Compound; Symmetry; System; Method; Remark; Result
Al7BN8; Cm, monoclinic; K substituting for Al (K(Al)), alloy with ordered site occupancy, 4b crystallographic site with 4 adjacent nitrogen atoms, 1.90 Å away on average; DFT-r2SCAN; this charge state isn't settled; "nearest-neighbour K–N distance, charge state +4 2.43 angstrom; Δr(K) from the lattice site, q = +4 1.83 angstrom; nearest-neighbour K–N distance, charge state +3 2.52 angstrom; Δr(K) from the lattice site, q = +3 1.57 angstrom; nearest-neighbour K–N distance, charge state -1 2.28 angstrom; Δr(K) from the lattice site, q = -1 0.36 angstrom"
amorphous In-Ga oxide (In:Ga = 1:2); -; "Ga atom (neighbours O at 1.81, 1.82, 1.85 and 1.87 Å; nearest metal Ga at 3.14 Å; 2.42 Å from the defect) at interstitial H (charge +1; as a hydroxyl; nearest metals Ga at 2.4 Å, Ga at 2.5 Å, In at 3.0 Å, Ga at 3.2 Å and Ga at 3.3 Å)"; LAK ΔSCF on r²SCAN geometries; "not checked against measurements; a learned potential made the glass; includes a lasting rearrangement of the glass; without the cell's charged background, about 0.2 eV higher per unit of positive charge"; ΔBE(Ga 2p) relative to the Ga mean in the defect-free film 0.20 eV